DFT results

Q: What does PBEsol+U+V give for MnFeMoSb2(PO4)6 (space group R3) (element: Mo)?
A: The average linear-response Hubbard U is 4.84 eV, the linear-response inter-site V averaged over the ligands is 1.28 eV and the PBEsol+U+V d-orbital weight at the VBM is 53 %.